amorphous InGaZnO4 of low density (5.53 g/cm³), Zn atom (bonded to 4 O; 3.26 Å from the defect) at an O vacancy holding two H (charge +2; as one H on metal and a hydroxyl; the missing O was bonded to 3 In and 1 Ga; nearest metals Ga at 1.9 Å, In at 2.3 Å, In at 2.4 Å, In at 2.6 Å and In at 3.5 Å); DFT-r2SCAN (remark: such values missed their lab check; a learned potential made the glass; includes a lasting rearrangement of the glass); quadrupole coupling C_Q of ⁶⁷Zn -23.4 MHz; field-gradient asymmetry η 0.81